1. PbO2 (P-3m1), (0001) surface: r²SCAN surface energy 0.05 J/m²